Calculations on an extra Li atom in amorphous W2C (relaxed from the largest voids, mean over sites) with PBEsol on r2SCAN geometries (remark: the same calculation in r2SCAN missed its lab check; a learned potential made the glass; the glass settled further at some sites; other atoms move most in some hops; single hops understate the barrier to diffusion) yield a smallest single-jump activation barrier of 2.73 eV and an E$_{sol}$(TS) of the lowest-barrier hop, ref. bulk Li of 2.62 eV.
Calculations on interstitial Re in amorphous Cu$_{50}$Ta$_{50}$ (relaxed from the largest voids, mean over sites) with RPBE on r2SCAN geometries (remark: the same calculation in r2SCAN missed its lab check; a learned potential made the glass; other atoms move most in some hops; single hops understate the barrier to diffusion) yield a smallest single-jump activation barrier of 1.15 eV.
With RPBE on r2SCAN geometries, we obtain for interstitial Bi in amorphous Ir$_{45}$Ta$_{55}$ (relaxed from the largest voids, mean over sites) (remark: the same calculation in r2SCAN missed its lab check; a learned potential made the glass; single hops understate the barrier to diffusion) a smallest single-jump activation barrier of 1.56 eV.
With r2SCAN, we obtain for interstitial Li in amorphous Mo$_2$C (relaxed from the largest voids, mean over sites) (remark: this method missed its lab check; a learned potential made the glass; single hops understate the barrier to diffusion) a smallest single-jump activation barrier of 1.34 eV and an E$_{sol}$(TS) of the lowest-barrier hop, ref. bulk Li of 1.87 eV.
Calculations on an extra Ta atom in amorphous Cu50Zr50 (relaxed from the largest voids, mean over sites) with r2SCAN (remark: this method missed its lab check; a learned potential made the glass; single hops understate the barrier to diffusion) yield a smallest single-jump activation barrier of 0.88 eV.
Calculations on interstitial Si in amorphous NbN (relaxed from the largest voids, mean over sites) with RPBE on r2SCAN geometries (remark: the same calculation in r2SCAN missed its lab check; a learned potential made the glass; other atoms move most in some hops; the glass settled further at some sites; single hops understate the barrier to diffusion) yield a smallest single-jump activation barrier of 1.32 eV and an E$_{sol}$(TS) of the lowest-barrier hop, ref. bulk Si of 2.04 eV.
Calculations on an extra Re atom in amorphous NbN (relaxed from the largest voids, mean over sites) with PBEsol on r2SCAN geometries (remark: the same calculation in r2SCAN missed its lab check; a learned potential made the glass; other atoms move most in some hops; the glass settled further at some sites; some hops end in hardly any well; single hops understate the barrier to diffusion) yield a smallest single-jump activation barrier of 1.89 eV and an E$_{sol}$(TS) of the lowest-barrier hop, ref. bulk Re of 3.17 eV.
With RPBE on r2SCAN geometries, we obtain for an extra Mg atom in amorphous W50Si20N30 (relaxed from the largest voids, mean over sites) (remark: the same calculation in r2SCAN missed its lab check; a learned potential made the glass; the glass settled further at some sites; other atoms move most in some hops; some hops don't start from their lowest state; single hops understate the barrier to diffusion) a smallest single-jump activation barrier of 1.80 eV and an E$_{sol}$(TS) of the lowest-barrier hop, ref. bulk Mg of 1.62 eV.